When HfZrMoIr (F-43m) is calculated with DFT (LDA), the calculated electronic band gap is 0.00 eV. When Sc2Se2Te (Immm) (under 4 GPa) is calculated with DFT (r2SCAN), the a-axis lattice constant is 3.904 Å, the unit-cell parameter b is 5.301 Å, the c-axis lattice parameter is 12.12 Å, the ρ is 4.972 g/cm^3, the average nearest-neighbour interatomic distance is 2.691 Å and the shortest Sc–neighbor distance in the first coordination shell is 2.652 Å. When bromine monochloride (Cmcm) (biaxial ε∥ = +1%, (100) plane) is calculated with DFT (r2SCAN), the calculated direct band gap is 2.211 eV. When Li3Tl (Fm-3m) is calculated with MS1, the calculated electronic band gap is 0.00 eV. When Rb3ClBr2 (P-3m1) is calculated with WC, the orientationally averaged effective hole mass (harmonic average) is 1.909 m_0. We ran DFT-PBEsol on Ba2AgAs (Fm-3m) (remark: doubtful: the gap is so narrow that the bands may be crossed or inverted) and found that its calculated direct band gap is 0.404 eV. When YGa2Cu3O6 (C2/m) is calculated with AM05 (remark: doubtful), the orientationally averaged effective hole mass (harmonic average) is 3.086 m_0. We ran HISS+SOC on TaNb2C2 (Immm) (in the unit cell of ZrNb2C2) and found that its calculated electronic band gap is 0.00 eV. When MoPd3 (R-3m) is calculated with DFT (LDA), the DOS within ~0.2 eV of EF is 0.981 states/eV per atom and the mean magnitude of the group velocity on the Fermi surface is 4.068 10⁵ m/s. When Y2CuIn (Fm-3m) is calculated with DFT-PBEsol (remark: without LO-TO splitting), the top zone-centre optical mode is 154 1/cm. When hcp rhodium metal (under 12 GPa) is calculated with DFT (r2SCAN) (remark: doubtful), the mean magnitude of the group velocity on the Fermi surface is 4.133 10⁵ m/s. We ran MACE-MPA-0 (machine-learned potential) on ZrMn2As2 (I4/mmm) (remark: doubtful: it relaxed to a cell whose proportions differ from the given one's by over 8%; without LO-TO splitting) and found that its top zone-centre optical mode is 303 1/cm.